Computed values

[rev-vdW-DF2] hexagonal WTaSe2S2 [P-6m2, #187], superlattice, 2/2 stacking: calculated band gap = 0.00 eV
[PBEsol] orthorhombic PbSnGeSi [Pmm2, #25], superlattice, 3/3 stacking: calculated band gap = 0.00 eV